Simulation summary

crystal; case; method; remark; average length of the stretching bonds [Å]; longitudinal Cartesian force constant between the bonded atoms [eV/Å²]
(101) surface of α-cristobalite SiO2 with 4.9 Q³ silanols/nm²; "band of the Si-O stretch of OH bonded to Si (the lower in wavenumber of 2 such; one mode per cell) at the reacting site after the step O-SiMe3* + SiH(NMe2)3 → O-SiH(NMe2)2* + SiMe3(NMe2) (earlier: SiMe3(NMe2) binds at O-H and loses NMe2 as HNMe2), simulation cell of 1.6 nm²"; r2SCAN+rVV10; the product may have lower forms; 1.631; 25.7